Computed values

- Sc6Sn2ON [Fm-3m]: r2SCAN unscreened plasma energy of free electrons 3.59 eV, lowest plasmon 14.51 eV, plasmonic quality −ε1/ε2 at 633 nm 0.18, sunlight absorbed by an opaque piece 50 %, daylight through a 10 nm film 49 %, mean interband ε2 from 800 to 2500 nm 24
- Ca8AgGa2 [C2/m]: r2SCAN field gradient Vzz (Ag) 4.89 ×10²¹ V/m², field gradient's asymmetry (Ag) 0.65, field gradient Vzz (Ga) -4.71 ×10²¹ V/m², field gradient's asymmetry (Ga) 0.54, quadrupole coupling size (Ga) 19.5 MHz, highest NQR line (Ga) 10.2 MHz
- Ti8FeCu3 [P4/mmm]: r2SCAN interband ε2 (0.5 eV) 63, interband ε2 (0.75 eV) 43, interband ε2 (1 eV) 35, interband ε2 (1.25 eV) 37, interband ε2 (1.5 eV) 29, interband ε2 (2 eV) 31
- V2Rh9Pt [P4/mmm]: r2SCAN reflectance (450 nm) 75 %, reflectance (550 nm) 76 %, reflectance (633 nm) 76 %, reflectance (650 nm) 77 %
- PtTeSe4 [C2/m]: r2SCAN+rVV10 elastic constant (C46) -0.9 GPa
- Ge2WF8 [P-1]: r2SCAN+U+rVV10 net moment 0.00 μB per atom
- Ca2Pt3GeSi4 [P-4m2]: r2SCAN mean Bader charge (Ca) 1.42 e, mean Bader charge (Pt) -1.85 e, mean Bader charge (Ge) -0.23 e, mean Bader charge (Si) 0.73 e
- gadolinium dioxymonocyanamide [P63/mmc]: HSE06 computed least direct gap 5.09 eV